1. ZnLiRbO2(110) slab [C2/m, monoclinic], 12.7 Å thick film: r2SCAN E_vac − E_CBM 1.3 eV